RPBE//rev-vdW-DF2 gives the reaction Si3H8* → SiH3SiH2SiH2* + H* on Si-terminated tetragonal WSi2(112) precovered with 9.6 CO per nm² (1.24 nm² cell) (remark: the surface itself rearranges; the layer rearranges into a lower form than its reference; the layer has a lower arrangement that the search missed; counts from the reactant's rearranged layer; the top may be too high, as its layer is in a higher form than the reactant's; the search may have missed a lower arrangement of the layer; may include a further rebuilding of the surface; the layer is metastable; only an estimate, as no saddle converged; the reactant is unbound in this method, so this means little) an activation barrier from the adsorbed reactant of 1.65 eV.

binary-encounter-Bethe (BEB) theory on G0W0 levels//ωB97X-D3(BJ) gives gaseous SnF(OH)3 (name: fluorotrihydroxotin) (remark: this method missed its lab check) a peak total electron-impact ionization cross section of 10.2 Å².

r²SCAN gives an In atom (bonded to 6 O; 3.99 Å from the defect) at an O vacancy (charge 0; the missing O was bonded to 1 In and 3 Zn; nearest metals In at 1.4 Å, Zn at 1.9 Å, Zn at 2.0 Å, Zn at 2.2 Å and Zn at 3.2 Å) in amorphous multicomponent oxide with In, Ga and Zn cations in a mole ratio of 2:1:3 (remark: such values missed their lab check, which had only other elements; a learned potential made the glass) a quadrupole coupling C_Q of ¹¹⁵In of 130 MHz and a field-gradient asymmetry η of 0.42.

HSE06 gives the oxygen self-interstitial (Oᵢ) in monoclinic Ga₂O₃ (net spin 1 μB at charge -1 and 0 μB at charge -2, in a metastable form at charge -2) (remark: one charge is never the lowest (negative U)) a mass-weighted displacement ΔQ between the charge states (-1/-2) of 5.03 amu^½ Å and a largest displacement of an atom between the charge states (-1/-2) of 0.41 Å.

RPBE predicts that a single Pt adatom on Ni(100) (remark: the same calculation in r2SCAN+rVV10 missed its lab check on metal adatoms) has an adsorption energy from the free atom (negative if bound) of -4.711 eV.

r²SCAN+rVV10 predicts that the oxygen vacancy with added NH near the interface of amorphous Al₂O₃ on monolayer MoS₂ (1.5 Å into the amorphous Al2O3 from interface 1) (remark: one site in one model; not checked against measurements) has a binding energy (positive if bound) relative to a free NH radical (charge +1 before and after) of 5.15 eV and a binding energy (positive if bound) relative to a free NH radical (charge 0 before and after) of 7.20 eV.

r²SCAN gives C diffusion in bulk bcc Ta (remark: this method missed its lab check) an activation energy including any defect formation of 1.58 eV.

PBEsol ΔSCF on r²SCAN+rVV10 geometries predicts that an O atom (in C6H15O6Si; bonded to C and O) of the adsorbed product of the step O-Si(OEt)3* + O3 → O-Si(OEt)2(OCHMe-OOOH)* (earlier: Si(OEt)4 binds at O-H and loses OEt as EtOH) on α-cristobalite SiO2(101) with 4.9 single silanols per nm² (coverage 0.61 per nm²) (remark: not checked against measurements; the product may have lower forms) has a core-level O 1s binding-energy shift (relative to O bonded to O in gaseous O3) of -2.29 eV.

PBEsol ΔSCF on r²SCAN+rVV10 geometries gives an F atom (bonded to Al of the surface; the higher in binding energy of 2 such) of reacted MoF6 (split into F4Mo (on Al and N) and 2 × F (on Al)) on clean AlN(101̄0) (coverage 1.08 per nm²) (remark: not checked against measurements; other products may be lower) a core-level F 1s binding-energy shift (relative to F bonded to Mo in gaseous MoF6) of -3.86 eV.

r²SCAN on r²SCAN+rVV10 geometries gives an isolated slab with 6 metal-atom layers built from bulk P42/nmc ZrO₂ in the (101) orientation (indexed on a 3.6 × 3.6 × 5.2 Å cell, with 2 H2O taken up on each face, doped with 2 La for Zr and 1 O vacancy per 45 Å² cell, dopants in the outermost cation layer) (remark: not checked against measurements; includes a lasting rearrangement of the host) a solution energy (taking up hexagonal La2O3 and giving off monoclinic ZrO2) of -0.553 eV per La.

r²SCAN+rVV10 predicts that the reaction O-H* + CoCp(CO)2 → O-Co(CO)2* + CpH (first ligand exchange) on hydroxyl-covered α-Al₂O₃(0001) surface bearing 15.3 bridging OH groups nm⁻² (1.37 nm² cell) has a zero-point correction to the activation barrier (from the adsorbed state) of -0.16 eV, a zero-point correction to the transition-state energy (relative to the separated reactants) of -0.15 eV and a zero-point correction to the adsorption energy before reaction of 0.01 eV.

HSE06 on r²SCAN geometries predicts that an O atom (bonded to 1 In and 1 Ga at 1.81 to 2.08 Å) in amorphous In-Ga-Zn oxide (In:Ga:Zn = 2:1:1) (defect-free, quenched sample 8) (remark: such values missed their lab check; a learned potential made the glass; the sign means little, as η is near 1) has a quadrupole coupling C_Q of ¹⁷O of -4.35 MHz.